Calculated properties

Crystal & System & Method & Remark & Infrared intensity per cell for polarization perpendicular to the surface [km/mol] \\
\hline
hydroxylated h-La2O3(0001) (10.0 OH nm⁻²) & band of the O-H stretch of hydrogen-bonded OH bonded to Hf and two La (one mode per cell) at the reacting site after the step O-H* + HfCl4 → O-HfCl3* + HCl, computational cell 1.2 nm² in area & r2SCAN+rVV10 & not checked against measurements; one of several forms of this termination; the product may have lower forms & 0.0 \\
amorphous InGaZnO4 surface carrying 6.9 × 10¹⁴ OH/cm² & band of the Zn-O stretch of O bonded to two Ga and two Zn (mixed with the Zn-C stretch of CH2 bonded to C and Zn; one mode per cell) at the reacting site before the step O-H* + O-ZnEt* → (O)2Zn* + C2H6 (earlier: ZnEt2 binds at O-H and loses Et as C2H6), computational cell 1.2 nm² in area & DFT (PBEsol) & not checked against measurements; one small patch, and a learned potential made the glass & 1.8 \\